r2SCAN + dilute-defect thermodynamics predicts that a Ti-site vacancy (V_Ti) in TiSi₂ (Fddd) (with a the shortest axis and c the longest) (remark: this method missed its lab check on diffusion in compounds) has an effective defect formation energy E_f,eff from the local Arrhenius slope of concentration at 300 °C, stoichiometric compound of 2.61 eV, an E_f^eff (300 °C, 0.2 at.% excess Si) of 0.47 eV and an E_f^eff (300 °C, 0.2 at.% excess Ti) of 4.17 eV.
RPBE + dilute-defect thermodynamics predicts that interstitial Al in OsAl (Pm-3m) (Al-Al dumbbell on Al's site, oriented about ⟨110⟩) (remark: not checked against measurements; uses lower magnetic states in which it wasn't relaxed) has an effective defect formation energy E_f,eff from the local Arrhenius slope of concentration at 300 °C, stoichiometric compound of 5.52 eV, an E_f^eff (300 °C, 0.2 at.% excess Al) of 5.00 eV and an E_f^eff (300 °C, 0.2 at.% excess Os) of 6.03 eV.
RPBE + dilute-defect thermodynamics predicts that a Co-site vacancy (V_Co) in CoSi₂ (Fm3̄m) (remark: the same calculation in r2SCAN missed its lab check on diffusion in compounds) has an effective defect formation energy E_f,eff from the local Arrhenius slope of concentration at 300 °C, stoichiometric compound of 0.75 eV, an E_f^eff (300 °C, 0.2 at.% excess Co) of 1.37 eV and an E_f^eff (300 °C, 0.2 at.% excess Si) of 0.39 eV.
r2SCAN + dilute-defect thermodynamics gives Sc vacancy in ScSi (Cmcm) (remark: this method missed its lab check on diffusion in compounds) an effective defect formation energy E_f,eff from the local Arrhenius slope of concentration at 300 °C, stoichiometric compound of 2.12 eV, an E_f^eff (300 °C, 0.2 at.% excess Sc) of 4.24 eV and an E_f^eff (300 °C, 0.2 at.% excess Si) of 0.63 eV.
RPBE + dilute-defect thermodynamics gives a Si self-interstitial (Siᵢ) in CaSi (Cmcm) (in an open site, not as a dumbbell, lowest such form found) (remark: not checked against measurements) an effective defect formation energy E_f,eff from the local Arrhenius slope of concentration at 300 °C, stoichiometric compound of 2.35 eV, an E_f^eff (300 °C, 0.2 at.% excess Ca) of 3.58 eV and an E_f^eff (300 °C, 0.2 at.% excess Si) of 1.36 eV.
r2SCAN + dilute-defect thermodynamics gives a Ni self-interstitial (Niᵢ) in Ni₃Si (Pm3̄m) (Ni-Ni dumbbell on Ni's site, oriented about ⟨100⟩) (remark: not checked against measurements; uses lower magnetic states in which it wasn't relaxed) an effective defect formation energy E_f,eff from the local Arrhenius slope of concentration at 300 °C, stoichiometric compound of 3.60 eV, an E_f^eff (300 °C, 0.2 at.% excess Ni) of 3.35 eV and an E_f^eff (300 °C, 0.2 at.% excess Si) of 3.85 eV.
PBEsol + dilute-defect thermodynamics gives antisite Y on the Si sublattice (Y_Si) in YSi (Cmcm) (remark: not checked against measurements) an effective defect formation energy E_f,eff from the local Arrhenius slope of concentration at 300 °C, stoichiometric compound of 4.71 eV, an E_f^eff (300 °C, 0.2 at.% excess Si) of 7.23 eV and an E_f^eff (300 °C, 0.2 at.% excess Y) of 0.11 eV.
r2SCAN + dilute-defect thermodynamics predicts that Pd vacancy in PdAl (P213) (remark: this method missed its lab check on diffusion in compounds) has an effective defect formation energy E_f,eff from the local Arrhenius slope of concentration at 300 °C, stoichiometric compound of 1.64 eV, an E_f^eff (300 °C, 0.2 at.% excess Al) of 0.86 eV and an E_f^eff (300 °C, 0.2 at.% excess Pd) of 2.43 eV.
RPBE + dilute-defect thermodynamics predicts that a Zr self-interstitial (Zrᵢ) in Zr₄Al₃ (P6/mmm) (in an open site, not as a dumbbell, lowest such form found) (remark: not checked against measurements) has an effective defect formation energy E_f,eff from the local Arrhenius slope of concentration at 300 °C, stoichiometric compound of 4.90 eV, an E_f^eff (300 °C, 0.2 at.% excess Al) of 5.51 eV and an E_f^eff (300 °C, 0.2 at.% excess Zr) of 4.29 eV.
r2SCAN + dilute-defect thermodynamics predicts that antisite Mo on the Al sublattice (Mo_Al) in Al₅Mo (R3̄c) (site of multiplicity 12 and symmetry 3.) (remark: not checked against measurements) has an effective defect formation energy E_f,eff from the local Arrhenius slope of concentration at 300 °C, stoichiometric compound of 2.37 eV, an E_f^eff (300 °C, 0.2 at.% excess Al) of 3.30 eV and an E_f^eff (300 °C, 0.2 at.% excess Mo) of -0.02 eV.
PBEsol + dilute-defect thermodynamics gives antisite Si on the Ru sublattice (Si_Ru) in RuSi (Pm3̄m) (remark: not checked against measurements) an effective defect formation energy E_f,eff from the local Arrhenius slope of concentration at 300 °C, stoichiometric compound of 3.06 eV, an E_f^eff (300 °C, 0.2 at.% excess Ru) of 4.74 eV and an E_f^eff (300 °C, 0.2 at.% excess Si) of 1.38 eV.
r2SCAN + dilute-defect thermodynamics gives interstitial Ta in TaSi2 (P6222) (Ta-Si dumbbell on Si's site, oriented about ⟨1-22⟩) (remark: not checked against measurements) an effective defect formation energy E_f,eff from the local Arrhenius slope of concentration at 300 °C, stoichiometric compound of 6.93 eV, an E_f^eff (300 °C, 0.2 at.% excess Si) of 8.93 eV and an E_f^eff (300 °C, 0.2 at.% excess Ta) of 4.67 eV.
PBEsol + dilute-defect thermodynamics gives an Al-site vacancy (V_Al) in Al₃Ta (I4/mmm) (site of multiplicity 4 and symmetry -4m2, D022 structure) (remark: the same calculation in r2SCAN missed its lab check on diffusion in compounds) an effective defect formation energy E_f,eff from the local Arrhenius slope of concentration at 300 °C, stoichiometric compound of 2.05 eV, an E_f^eff (300 °C, 0.2 at.% excess Al) of 2.48 eV and an E_f^eff (300 °C, 0.2 at.% excess Ta) of 1.73 eV.
r2SCAN + dilute-defect thermodynamics predicts that a Si self-interstitial (Siᵢ) in Ni₂Si (Pnma) (Si-Si dumbbell on Si's site, oriented about ⟨201⟩) (remark: not checked against measurements) has an effective defect formation energy E_f,eff from the local Arrhenius slope of concentration at 300 °C, stoichiometric compound of 4.82 eV, an E_f^eff (300 °C, 0.2 at.% excess Ni) of 5.40 eV and an E_f^eff (300 °C, 0.2 at.% excess Si) of 3.08 eV.
RPBE + dilute-defect thermodynamics gives a Pt-site vacancy (V_Pt) in Pt₂Al₃ (P3̄m1) (remark: the same calculation in r2SCAN missed its lab check on diffusion in compounds) an effective defect formation energy E_f,eff from the local Arrhenius slope of concentration at 300 °C, stoichiometric compound of 1.40 eV, an E_f^eff (300 °C, 0.2 at.% excess Al) of 0.43 eV and an E_f^eff (300 °C, 0.2 at.% excess Pt) of 2.77 eV.
PBEsol + dilute-defect thermodynamics gives antisite Al on the Au sublattice (Al_Au) in AuAl (P2₁/m) (site of multiplicity 2 and symmetry m, lowest such form found, cell with β = 92°) (remark: not checked against measurements) an effective defect formation energy E_f,eff from the local Arrhenius slope of concentration at 300 °C, stoichiometric compound of 0.97 eV, an E_f^eff (300 °C, 0.2 at.% excess Al) of 0.00 eV and an E_f^eff (300 °C, 0.2 at.% excess Au) of 1.94 eV.